Calculated properties

We ran rev-vdW-DF2 on the band of the antisymmetric C-H stretch of CH3 bonded to O (2 modes per cell) at the reacting site after the step O-HfCl3* + MeOH → O-HfCl2(OMe)* + HCl (earlier: HfCl4 binds at O-H and loses Cl as HCl) on OH-terminated α-cristobalite SiO₂(101) with 4.9 single Si-OH groups per nm² (lateral cell size 1.6 nm²) (remark: the product may have lower forms) and found that its average length of the stretching bonds is 1.103 Å.
We ran r2SCAN+rVV10 on the reaction Si-O + H2 → Si-H + H-O of one molecule with one Si-O bond in MgSiO₃ in non-crystalline form (reaction at Si in 4-fold O coordination, cleaving a representative 1.73 Å bond to O that is linked to 2 Si and 1 Mg at 94° and 158° to the cleaved bond) (remark: this method missed its lab check on reaction energies; a learned potential made the glass; other bonds change too; the search is unsure in glasses with a metal) and found that its reaction Gibbs energy at 25 °C and 1 bar partial pressure of each gas is 2.34 eV, its reaction Gibbs energy at 400 °C and 1 bar partial pressure of each gas is 2.84 eV and its reaction Gibbs energy at 900 °C and 1 bar partial pressure of each gas is 3.51 eV.
We ran r2SCAN on HSE06 geometries on a complex of gallium substituting for tin and nitrogen substituting for oxygen in rutile O₂Sn (charge -1, spin 1/2, about C2v symmetry, nucleus: O with 2 Sn at 2.03 to 2.04 Å and 1 Ga at 2.04 Å, 2.85 Å from the atom with the most spin, mean of 4 alike) and found that its eQV_zz/h at the ¹⁷O nucleus is 6.13 MHz and its site spin magnetisation (Voronoi-cell integration) is 0.010 electrons.
When the zinc vacancy in TeZn (total spin moment of 0 μB in the 0 charge state and 1 μB in the -1 charge state) is calculated with r2SCAN + one-dimensional multiphonon theory with HSE06 coupling (remark: the spin is unsure; one vibration describes it poorly; one charge would lose its carrier to a band; from an extrapolated curve; other routes probably dominate; such values missed their lab check badly, and real capture can be far faster), the hole trapping cross-section at 300 K, direct multiphonon mechanism, trap charge -1 before capture is 9.3e-21 cm².